Computed values

We ran r²SCAN+rVV10 on a Si atom (bonded to 3 C and Cl) of intact adsorbed SiMe3Cl on clean α-Al₂O₃(11̄02) (θ = 0.82 nm⁻²) (remark: at best metastable, as a reacted form is lower) and found that its shortest bond length Si-C is 1.85 Å, its longest bond length Si-C is 1.86 Å, its bond length Si-Cl is 2.14 Å and its height above the adsorbate-free surface's top heavy atom is 3.1 Å.

We ran r²SCAN+rVV10 on a Si atom (in C3H9ClSbSiTe; bonded to 3 C and Te) of the adsorbed product of the step O-SbCl2* + Te(SiMe3)2 → O-SbCl(Te(SiMe3))* + SiMe3Cl (earlier: SbCl3 binds at O-H and loses Cl as HCl) on α-cristobalite SiO2(101) with 4.9 single silanols per nm² (coverage 0.61 per nm²) (remark: the product may have lower forms) and found that its shortest bond length Si-C is 1.86 Å, its longest bond length Si-C is 1.87 Å, its bond length Si-Te is 2.56 Å and its height above the adsorbate-free surface's top heavy atom is 2.7 Å.